[r²SCAN+rVV10//rev-vdW-DF2] reaction Mo((CH3)3CN)2(N(CH3)2)2* → Mo((CH3)3CN)(N(CH3)2)2* + (CH3)3CN* on Mo(110) precovered with 3.4 N(CH3)2 per nm², simulation cell of 1.75 nm² in the surface plane (remark: the same calculation in rev-vdW-DF2 missed its lab check on clean surfaces' barriers; it binds differently on the clean surface): energy of the transition state less that on the clean surface, both relative to the gas = 4.75 eV
[optB88-vdW//rev-vdW-DF2] reaction Ru(CH2CHCHCH2)(PhEt)* → Ru(CH2CHCHCH2)* + PhEt* on Ru(0001) precovered with 10.1 H per nm², 1.59 nm² cell, PhEt: ethylbenzene (remark: the same calculation in rev-vdW-DF2 missed its lab check on clean surfaces' barriers; the barrier may be far too high, as the path may not begin at the reactant's lowest pose; the search may have missed a lower arrangement of the layer; the clean surface was searched harder than the layer): energy of the transition state less that on the clean surface, both relative to the gas = 0.81 eV
[optB88-vdW//rev-vdW-DF2] HCl* → Cl* + H* on I-precovered Rh(111) (6.0 I/nm²), simulation cell of 1.01 nm² in the surface plane (remark: the same calculation in rev-vdW-DF2 missed its lab check on clean surfaces' barriers; it binds differently on the clean surface; the clean surface's value is doubtful): energy of the transition state less that on the clean surface, both relative to the gas = 0.07 eV